Calculated properties

BaCdH2O2F2 in Pm was studied in r²SCAN, where its lowest zone-centre optic mode frequency (negative when imaginary) equals 52.61 cm^-1, its average high-frequency dielectric constant equals 2.625 and its orientationally averaged refractive index in the long-wavelength limit equals 1.620.
Within PBEsol, Sc2PtCuAl4 in Amm2 is found to have a lowest zone-centre optic mode frequency (negative when imaginary) of 117.0 cm^-1, an electron-phonon coupling constant λ of 0.254 and an electronic mean free path at T = 300 K of 10.41 nm.
Ir4Cd4AlB in C2/m (on the lattice of Ir4In4AlB) was studied in PET-OMAD-S (machine-learned potential) (remark: without LO-TO splitting), where its highest-frequency Γ mode without LO–TO splitting equals 644 cm^-1.
NaCaAlH6 in F-43m was studied in PET-OMAD-S+D3(BJ) (machine-learned potential), where its lowest zone-centre optic mode frequency (negative when imaginary) equals 177.4 cm^-1.
Within LDA, KPbF3 in Pmmn is found to have a cell volume per atom of 18.5 Å³/atom.
Rb4HClBr2 in P2/m was studied in MACE-MPA-0 (machine-learned potential), where its enthalpy of formation equals -1.50 eV per atom.
Y2Zn6Sn in P-3m1 was studied in HSE06 (remark: doubtful: it includes the strain energy of another functional's geometry), where its enthalpy of formation equals -0.33 eV per atom.
BeCu2SiTe4 in I-42m was studied in HSE06, where its computed energy gap equals 0.87 eV.